Simulation summary

formula; case; method; remark; shift in the O K-edge absorption threshold with respect to the same atom without the defect [eV]; ΔE_centroid (O K-edge XAS, relative to the same atom without the defect) [eV]
a-InGaZnO4 model prepared by cooling at 3 K/ps; "O atom (neighbours Ga at 1.93 Å (which has 4 O), Ga at 1.98 Å (5 O), Zn at 2.06 Å (4 O), In at 2.33 Å (6 O); 2.44 Å from the defect) at an O vacancy (charge 0; the missing O was bonded to 1 In, 1 Ga and 2 Zn; nearest metals Zn at 1.4 Å, Zn at 1.7 Å, In at 2.3 Å, Ga at 2.7 Å and Ga at 3.1 Å)"; r2SCAN with half a core hole; "such values missed their lab check; a learned potential made the glass; includes a lasting rearrangement of the glass"; -0.09; -0.37